Cd4MgBeSe5Te (space group Cm, #8) / r2SCAN+D3(BJ) / formation energy from the elements: -0.77 eV/atom
Na3AgCl3Br (space group Pm-3m) / PET-MAD-S 1.6 (machine-learned potential) / formation energy from the elements: -1.68 eV/atom
Hf2Ti2CN (space group Pm, #6) / DFT (LDA) / formation energy from the elements: -1.11 eV/atom
ThCr2Si2-type BaRu2As2 (space group I4/mmm, #139) / mBEEF (remark: doubtful: it includes the strain energy of another functional's geometry) / formation energy from the elements: -0.82 eV/atom
ZrScInAl (space group I4/mmm, #139) / vdW-DF-cx / formation energy from the elements: -0.43 eV/atom
Na2LaBiS4 (space group P2/m) / DFT (r2SCAN) / formation energy from the elements: -1.52 eV/atom
GaAlB3N5 (space group R3m) / vdW-DF-C09 (remark: doubtful: it includes the strain energy of another functional's geometry) / formation energy from the elements: -1.15 eV/atom
SrAu3Zn2 (space group P6/mmm, #191) / rMS-RPBEl (remark: doubtful: it includes the strain energy of another functional's geometry) / formation energy from the elements: -0.49 eV/atom